DFT results

When a lead substitutional on indium (6-fold site) in rhombohedral magnesium tin indium sulfide (MgSnIn4S8) (No. 160) (sublattice concentration 1/8) is calculated with r2SCAN, the density of states within about 0.4 eV of the Fermi level is 0.137 states/eV per atom.
When a neutral Ga-on-Zn antisite in Ca2LaZn2Ga2 (R-3m) (28-atom cell, from the pure elements) is calculated with optPBE-vdW (remark: doubtful: it includes the strain energy of another functional's geometry), the formation energy is -0.3 eV.